{"formula": "zinc-blende gallium monoarsenide", "sg": "F-43m", "case": "Cl replacing As (ClAs), 1×10²⁰ cm⁻³ neutral defects, Cl displaced from the lattice site after relaxation", "xc": "PBEsol (partly with r2SCAN force constants) + T-matrix and Boltzmann transport", "remark": "the same calculation in r2SCAN missed its lab check; rough, as an atom is too loosely held to be harmonic", "average defect scattering rate of 0.5 THz phonons from the force-constant difference alone [ns⁻¹]": 0.95, "average defect scattering rate of 1 THz phonons from the force-constant difference alone [ns⁻¹]": 120, "average defect scattering rate of 1.5 THz phonons from the force-constant difference alone [ns⁻¹]": 140, "average defect scattering rate of 2 THz phonons from the force-constant difference alone [ns⁻¹]": 76, "average defect scattering rate of 3 THz phonons from the force-constant difference alone [ns⁻¹]": 69, "average defect scattering rate of 4 THz phonons from the force-constant difference alone [ns⁻¹]": 230}
{"formula": "TiCl4 adsorbed on Ge(111)-(1×1)-H with monolayer H termination of the top Ge atoms", "case": "associative (non-dissociative) adsorption at 0.80 nm⁻²", "xc": "r2SCAN+rVV10", "remark": "the gap nearly closes, so it's sensitive to the cell and method", "minimum nonbonded Ti(ads)···H(surf) distance [Å]": 2.74, "largest Ti-Cl bond length change, adsorbed minus free molecule [Å]": 0.008}
{"formula": "adsorbed (CH3)3CNH2 on Ru(0001)", "xc": "rev-vdW-DF2", "ΔE_ZPE upon adsorption [eV]": 0.02, "q_ads (Bader) [e]": 0.12, "ΔΦ (after minus before adsorption) at one adsorbate per 1.02 nm² [eV]": -1.30, "highest harmonic vibrational frequency of the adsorbate [cm^-1]": 3332}
{"formula": "amorphous In-Ga-Zn-O (In:Ga:Zn = 4:2:3)", "case": "O atom (bonded to 3 In; to 4 In without the defect; 2.80 Å from the defect) at an O vacancy (charge +2; the missing O was bonded to 2 In, 1 Ga and 1 Zn; nearest metals Ga at 2.1 Å, In at 2.4 Å, In at 2.5 Å, Zn at 2.7 Å and In at 3.0 Å)", "xc": "r2SCAN meta-GGA", "remark": "not checked against measurements; a learned potential made the glass; without the cell's charged background, about 0.2 eV higher per unit of positive charge; with the core hole its sign may differ", "initial-state oxygen 1s core-electron binding energy minus its mean value in the film without defects [eV]": 0.48, "O 1s binding energy shift in the initial-state approximation, relative to the same atom without the defect [eV]": 0.23}
{"formula": "a-InGaZnO4 (cooling rate 3 K/ps)", "case": "O atom (bonded to 1 In, 1 Ga and 1 Zn; 2.39 Å from the defect) at an O vacancy holding one H (charge -1; as H on metal; the missing O was bonded to 2 Ga and 2 Zn; nearest metals Zn at 1.3 Å, Zn at 1.6 Å, Ga at 2.3 Å, In at 2.8 Å and Ga at 3.2 Å)", "xc": "r2SCAN meta-GGA", "remark": "not checked against measurements; a learned potential made the glass; it may ionize in a larger cell; metals trap two of the electrons, and in HSE06 such forms are almost never as stable as charge +1; without the cell's charged background, about 0.2 eV higher per unit of positive charge; with the core hole its sign may differ", "initial-state oxygen 1s core-electron binding energy minus its mean value in the film without defects [eV]": 0.29, "O 1s binding energy shift in the initial-state approximation, relative to the same atom without the defect [eV]": 0.30}
{"formula": "a Ge dangling bond (backed by three Ge) near the interface of Al2O3 on Ge(001)", "case": "0.6 Å into the Ge from interface 2, the lower (001) face of Ge against Al2O3, total charge 0, reaction: Ge• + H2 → Ge-H + H", "xc": "LC-ωPBE", "remark": "one path at one site in one model; the released atom ends up bonded, not free; an end point may not be fully relaxed; not checked against measurements", "energy of the initial state with respect to the neutral dangling bond plus free H2 [eV]": 0.16, "ETS − E(DB⁰) − E(H2, gas) [eV]": 1.43, "ΔE(∞), reactants and products each at infinite separation [eV]": 1.28}
{"formula": "monoclinic ZrO2", "sg": "P21/c", "case": "Cu on Zr's site, charge -3, atom: O with 3 Zr at 2.05 to 2.17 Å, 3.1 Å from the defect", "xc": "PBEsol ΔSCF on r2SCAN geometries", "remark": "such values missed their lab check", "O 1s BE shift referenced to the same crystallographic site in the pristine host [eV]": -1.18, "O 1s core-level shift with respect to the site-averaged pristine bulk value [eV]": -0.95}
{"formula": "gas-phase oxidative addition RhCp + NH3 → RhH(NH2)Cp", "xc": "PW6B95-D3(BJ)//ωB97X-D3(BJ)", "remark": "the same calculation in ωB97M-V missed its lab check on transition metals' reaction enthalpies", "molar reaction enthalpy ΔrH at T = 298 K [kJ mol⁻¹]": -108.0}
{"formula": "Al2O3 on Ga-terminated GaSb(001)", "case": "Al atom (bonded to 4 O at 1.72 to 1.81 Å; 5.8 Å into the amorphous Al2O3 from the interface) in a stack", "xc": "HSE06 hybrid DFT", "remark": "one small model of the interface", "net charge on Al from ground-state IAO population analysis [e]": 1.35}
{"formula": "a-InZnO (In:Zn = 1:1)", "case": "O atom (bonded to 3 In; 2.57 Å from the defect) at an O vacancy (charge 0; the missing O was bonded to 4 In; nearest metals In at 1.7 Å, In at 2.2 Å, In at 2.3 Å, In at 2.6 Å and Zn at 3.1 Å)", "xc": "r2SCAN meta-GGA", "remark": "such values missed their lab check; a learned potential made the glass; includes a lasting rearrangement of the glass", "C_Q(¹⁷O) [MHz]": 4.93, "electric-field-gradient (EFG) asymmetry η": 0.12}
{"formula": "gaseous hexacarbonylchromium (Cr(CO)6)", "case": "O atom (bonded to C; one of 6 alike), isolated molecule", "xc": "RPBE ΔSCF on r2SCAN+rVV10 geometries", "O 1s CEBE (vs. vacuum, calibrated to one measured line) [eV]": 539.68, "O 1s XPS peak shift in binding energy, referenced to O with 2 bonded H neighbours in H2O vapour [eV]": -0.22}
{"formula": "Ti(HCl)NCl3* dissociation into TiNCl3* and HCl* on the N/Ti-terminated TiN(100) surface", "xc": "harmonic transition-state theory on r2SCAN+rVV10//rev-vdW-DF2", "remark": "the same calculation in rev-vdW-DF2 missed its lab check on barriers; freeing the products takes more than this barrier; only an estimate, as no saddle converged; a reactant or product has no intact minimum", "log10(k1/s⁻¹), forward step, T = 200 °C": 9.8, "log10(k1/s⁻¹), forward step, T = 300 °C": 10.3, "log10(k1/s⁻¹), forward step, T = 400 °C": 10.6}
{"formula": "GeH4 adsorbate on the clean (111) surface of iridium", "case": "coverage 0.98 per nm², reacted: split into GeH (on Ir) and 3 × H (on Ir), 3 Ge-H bonds opened", "xc": "rev-vdW-DF2", "remark": "the same calculation in r2SCAN+rVV10 missed its lab check", "reactive adsorption energy from the gas (negative if exothermic) [eV]": -3.11}
{"formula": "dissociation of adsorbed SiH3I into SiH2I* and H* on Si-terminated t-WSi2(112) (tetragonal)", "xc": "harmonic transition-state theory on rev-vdW-DF2", "remark": "this method missed its lab check on barriers; DFT didn't follow the whole path", "log10(k1/s⁻¹), forward step, T = 200 °C": 9.9, "log10(k1/s⁻¹), forward step, T = 300 °C": 10.3, "log10(k1/s⁻¹), forward step, T = 400 °C": 10.5, "log10 of the reverse rate constant in s⁻¹ at 300 °C, per site at unit coverages": 0.6, "base-10 logarithm of the reactive sticking coefficient at 300 °C": -1.3}
{"formula": "single Ru atom adsorbed on the fcc Rh(100) surface in each periodic cell", "case": "surface cell area 116 Å²", "xc": "LAK + Boltzmann transport", "remark": "the same calculation in r2SCAN missed its lab check; a lower electronic state was found but not used", "complement of the specularity parameter, 1 - p (0 for specular scattering)": 0.670, "surface-scattering contribution to the resistivity–thickness product per surface, thick-film limit [μΩ cm nm]": 4.42, "σ_diff per defect [Å²]": 26.6, "increase in ρt over the clean surface, normalized to 1 defect per nm² [μΩ cm nm]": 1.76}
{"formula": "bare TiN(100) versus amorphous SiO2 with 4.1 OH per nm²", "case": "initial uptake of (benzene)(1,3-cyclohexadiene)ruthenium after the inhibitor acetic acid (100 Pa; a full layer wherever it stays), precursor at 10 Pa", "xc": "transition-state theory on optB88-vdW//r2SCAN+rVV10 (no better than guessing on published processes)", "remark": "r2SCAN+rVV10 missed its lab check on sticking probabilities; first steps on ideal surfaces, not a film's selectivity; one patch of a glass that a learned potential made; the slab has a lower form; this approach missed its lab check on selectivity; uptake on SiO2 may be too low; uptake on TiN(100) is rough", "log₁₀ of the uptake selectivity ratio, TiN(100) over SiO2, at 150 °C": -25.6}
{"formula": "decomposition of surface-bound CHOH to surface-bound CH and OH on silicon-terminated Mo5Si3(110)", "xc": "r2SCAN+rVV10//rev-vdW-DF2", "remark": "not checked against measurements", "reaction energy for separately adsorbed reactants and products [eV]": -1.60}
{"formula": "interstitial chlorine in amorphous indium gallium zinc oxide (In:Ga:Zn = 1:3:6)", "case": "charge -1, as a chloride ion, with Cl bonded to Zn at 2.53 Å, Ga at 2.58 Å, Zn at 2.71 Å, Zn at 2.77 Å, In at 2.84 Å", "xc": "r2SCAN meta-GGA", "remark": "a learned potential made the glass", "highest harmonic wavenumber of the defect with the host atoms frozen [cm^-1]": 253, "Bader partial charge on that chlorine [e]": -0.70}
{"formula": "Al SIA diffusion along the Σ3(112)[1-10] STGB of CsCl-type RhAl", "xc": "GGA-PBEsol", "remark": "not checked against measurements", "defect formation energy at the boundary minus that of the same defect in bulk RhAl [eV]": -3.05}
{"formula": "o-Hf0.5Zr0.5O2 (Pca2₁, polar)", "case": "(011) film, +2% biaxial strain, Hf16Zr16O64 SQS cell, single domain, axis 1 = long axis, axis 3 ∥ P (fluorite reference)", "xc": "GGA-PBEsol", "remark": "not checked against measurements", "stiffness coefficient C11 [GPa]": 283, "stiffness coefficient C22 [GPa]": 354, "stiffness coefficient C33 [GPa]": 354, "stiffness coefficient C23 [GPa]": 110, "stiffness coefficient C13 [GPa]": 75, "stiffness coefficient C12 [GPa]": 104}
{"formula": "amorphous Al2O3 surface bearing 7.2 OH groups per nm²", "case": "reaction O-H* + SiMe2(C2H4CF3)(NMe2) → O-SiMe2(C2H4CF3)* + HNMe2 (SiMe2(C2H4CF3)(NMe2) = (dimethylamino)dimethyl(3,3,3-trifluoropropyl)silane), in-plane cell area 1.11 nm²", "xc": "r2SCAN+rVV10", "remark": "one patch of a glass that a learned potential made; the saddle covers only part of the step; the slab has a lower form", "net Bader charge of the reacting O atom at the TS [e]": -1.66, "net Bader charge of the reacting H atom at the TS [e]": 0.49, "net Bader charge of the reacting Si atom at the TS [e]": 2.96, "net Bader charge of the reacting N atom at the TS [e]": -1.34}
{"formula": "amorphous SiO2 surface bearing 4.1 OH groups per nm²", "case": "reaction O-H* + AlEt3 → O-AlEt2* + C2H6 (AlEt3 = triethylaluminium) at a full inhibitor layer of (dimethylamino)trimethylsilane (bound by SiMe3(NMe2) + H* → SiC3H9* + C2H7N; 2.8 per nm²), less one molecule per cell,, in-plane cell area 1.45 nm²", "xc": "rev-vdW-DF2//r2SCAN+rVV10", "remark": "not checked against measurements; one patch of a glass that a learned potential made; the slab has a lower form", "apparent barrier (transition state vs. separated reactants) [eV]": -0.24, "activation barrier from the adsorbed state [eV]": 0.65, "ΔE‡ shift of the TS level by the inhibitor (inhibited − uninhibited, best site on each) [eV]": 0.64, "reaction energy to the adsorbed products, relative to the separated reactants [eV]": -2.64, "ΔE_rxn (separated reactants → separated products) [eV]": -2.34}
{"formula": "amorphous TiO2 with 4.1 OH per nm²", "case": "reaction O-[C3H9Si]* + HfCl4 → O-HfCl3* + [C3H9Si]Cl at a full inhibitor layer of (dimethylamino)trimethylsilane (bound by SiMe3(NMe2) + H* → SiC3H9* + C2H7N; 3.4 per nm²), less one molecule per cell,, 1.46 nm² cell, gas at 10 Pa", "xc": "transition-state theory on optB88-vdW//r2SCAN+rVV10", "remark": "not checked against measurements; one patch of a glass that a learned potential made; with estimated vibrations", "log10 of the first-order rate constant for reaction of the adsorbed species, in s⁻¹, at 250 °C": -2.6}
{"formula": "a-GaZnO (Ga:Zn = 5:1)", "case": "O atom (neighbours Ga at 1.84 Å (which has 4 O), Ga at 1.87 Å (4 O), Ga at 1.93 Å (5 O)), sample 2, generated by quenching, no defect introduced", "xc": "r2SCAN meta-GGA", "remark": "not checked against measurements; a learned potential made the glass", "initial-state oxygen 1s core-electron binding energy minus its mean value in the film without defects [eV]": 0.09}